DFT results

Pt3 U1(0001) (P63/mmc), 5.0 Å thick layer; DFT (LDA); density of states within about 0.2 eV of the Fermi level 1.952 states/eV per atom; spin polarisation near the Fermi level 80.47 %; largest spin moment on one atom 1.397 μB
Co1 Hf1 Nb1 Si2 (C2/m), Ge_Si (next to 3 Co, 4 Hf, 1 Nb and 1 Si), on 1 of 12 sublattice sites; DFT (r2SCAN); substitution energy 0.76 eV
Ag1 Cl6 In1 Li2 (R3), Va_Li^× (site 1 of 2), calculated in a cell of 30 atoms; DFT (r2SCAN); net spin moment of the cell 0.999 μB; largest spin moment on one atom 0.276 μB
ordered Hg0.4Zn0.6Se (Cm), Fe_Zn (site 1 of 3), on 1 of 9 sublattice sites; BEEF-vdW (remark: doubtful: the moment doesn't fit the electron count, so bands are partly filled on this k-mesh); theoretical gap between filled and empty levels 0.000 eV
Ag5 In2 Sn1 (Pmmm), Va_Ag^× (site 2 of 4), calculated in a cell of 32 atoms; DFT (r2SCAN) (remark: doubtful: the k-mesh, or the interpolation on it, may be too coarse); density of states within about 0.4 eV of the Fermi level 0.321 states/eV per atom
Y5RuAg4, (101) film, about 10 Å thick (on the ordered crystal's own axes), with Au for the outermost Ag; hybrid DFT (HSE06); density of states within about 0.2 eV of the Fermi level 0.663 states/eV per atom
LiNbO3-type MgTiO3 (R3c), Bi substituting for Ti, 1 in 8; optB88-vdW; theoretical gap between filled and empty levels 0.070 eV
Cs4 S1 Se2 Te3 (P1); rSCAN (remark: doubtful: it includes the strain energy of another functional's geometry); energy of mixing from Cs2SeS2 and Cs2SeTe2 in the Cmc21 structure 12.39 meV/atom
Li2 O3 Ti1(010) (C2/c), 8.6 Å thick layer; WC; electron affinity 4.15 eV
lapieite (CuNiSbS3), (001) surface plane, 12.1 Å thick layer; hybrid DFT (HSE06); ionization energy 5.75 eV
La3 O3 Se1 (R-3), Va_O^×, supercell size: 28 atoms, reference: pure elements; DFT (r2SCAN); formation energy 6.56 eV
MgZr2Ti (P4/mmm); DFT (r2SCAN); lattice constant a 3.038 Å; lattice constant c 9.375 Å; density 4.885 g/cm³; mean distance to the nearest neighbour 3.014 Å; shortest distance between two atoms 3.006 Å